DFT results

According to r2SCAN, an O atom (bonded to 2 In, 1 Ga and 1 Zn; 3.12 Å from the defect) at an O vacancy holding one H (charge -1; as H on metal; the missing O was bonded to 2 Ga and 1 Zn; nearest metals Zn at 1.6 Å, Ga at 1.8 Å, Ga at 1.9 Å, Zn at 3.2 Å and In at 3.3 Å) in InGaZnO<sub>4</sub> in the amorphous state (remark: such values missed their lab check; a learned potential made the glass; it may ionize in a larger cell; metals trap two of the electrons, and in HSE06 such forms are almost never as stable as charge +1) has a ¹⁷O quadrupole coupling constant (C_Q) of 2.19 MHz and a quadrupole asymmetry parameter η of 0.82.